{"compound": "Mn₂SiTa(110) surface", "space_group": "Fm3̄m", "system": "t_film = 4.1 Å", "method": "PBEsol", "work function [eV]": 4.45}
{"compound": "Ir₅Mo₄V(101) surface", "space_group": "P4/mmm", "system": "t_film = 10.8 Å", "method": "r2SCAN+SOC", "work function [eV]": 4.43}
{"compound": "Mn₂S₆Ta", "system": "selenium replacing sulfur (SeS) (next to 2 Mn and 1 Ta) in a sheet, 1 of 18 replaced", "method": "AM05", "remark": "doubtful: the result may have an error that comes from the set-up or the analysis", "work function [eV]": 5.51}
{"compound": "CeIr2Ge2", "space_group": "P4/nmm", "system": "(100) surface, 8.4 Å film", "method": "PBEsol", "work function [eV]": 4.30}
{"compound": "Ge₂Pt₂Zn", "system": "film, in (112̄0) orientation,, ≈9-Å-thick layer with the outermost Pt substituted by Ag, indices in the ordered crystal's lattice basis", "method": "HSE06", "work function [eV]": 4.31}
{"compound": "BiNbZr₃", "system": "film, in (001) orientation,, ≈11-Å-thick layer with the outermost Bi substituted by Sb, indices in the ordered crystal's lattice basis", "method": "PBEsol", "work function [eV]": 4.27}
{"compound": "AlAu₂Pd₂(101) surface", "space_group": "I4/mmm", "system": "t_film = 8.6 Å", "method": "r2SCAN", "work function [eV]": 4.53}
{"compound": "LaZn2GaGe", "space_group": "Imm2", "system": "(100) surface, 8.5 Å film", "method": "SG4", "work function [eV]": 3.85}
{"compound": "triclinic copper tungstate(110) surface", "space_group": "P1̄", "system": "t_film = 10.3 Å", "method": "PBEsol", "remark": "not the ground state; doubtful", "work function [eV]": 6.45}
{"compound": "Al₃Ir₂Mn(101) surface", "space_group": "P4/mmm", "system": "t_film = 11.2 Å", "method": "r2SCAN+rVV10", "work function [eV]": 4.45}
{"compound": "Mg6Ir2Rh", "system": "(0001) film, about 8 Å thick (on the ordered crystal's own axes), with In for the outermost Mg", "method": "HSE06", "remark": "doubtful", "work function [eV]": 3.46}
{"compound": "Co₃Cu₃Ni(100) surface", "space_group": "I4mm", "system": "t_film = 5.0 Å", "method": "r2SCAN", "work function [eV]": 4.56}
{"compound": "Mo2P3As", "space_group": "Cm", "system": "(010) surface, 7.9 Å film", "method": "LDA", "work function [eV]": 4.64}
{"compound": "Au₂InY", "system": "film, in (110) orientation,, ca. 7 Å thick, outermost gold exchanged for silver", "method": "HSE06", "remark": "doubtful", "work function [eV]": 3.87}
{"compound": "La₃N₃Ni₂P₂(100) surface", "space_group": "I4/mmm", "system": "t_film = 3.8 Å", "method": "HSE06", "work function [eV]": 2.45}
{"compound": "chromium diarsenide(100) surface", "space_group": "C2/m", "system": "t_film = 15.3 Å", "method": "LDA", "work function [eV]": 4.73}
{"compound": "Ni2GeSi", "space_group": "Pmc21", "system": "(010) surface, 11.3 Å film", "method": "r2SCAN", "work function [eV]": 4.37}
{"compound": "C₂Mo₃N₂Ta(112̄0) surface", "space_group": "P6̄m2", "system": "t_film = 7.2 Å", "method": "r2SCAN", "work function [eV]": 3.98}
{"compound": "AgAu₆In₃(001) surface", "space_group": "P2₁/m", "system": "t_film = 10.1 Å", "method": "PBEsol", "work function [eV]": 4.33}
{"compound": "N₅Sn₂Ti₃(100) surface", "space_group": "C2/m", "system": "t_film = 20.0 Å", "method": "r2SCAN", "work function [eV]": 3.79}
{"compound": "ScSe₂Y(112̄0) surface", "space_group": "R3m", "system": "t_film = 3.8 Å", "method": "HSE06", "work function [eV]": 3.62}
{"compound": "NbPd₃Zr₄", "system": "film, in (110) orientation,, ca. 7 Å thick, outermost palladium exchanged for nickel", "method": "r2SCAN", "work function [eV]": 3.87}
{"compound": "Ta4Mo", "system": "(001) film, about 8 Å thick ({100} on the underlying cubic axes), with Zr for the outermost Ta", "method": "r2SCAN", "work function [eV]": 3.54}
{"compound": "Rh3Sn", "space_group": "P63/mmc", "system": "(10-10) surface, 9.6 Å film", "method": "HSE06", "work function [eV]": 4.71}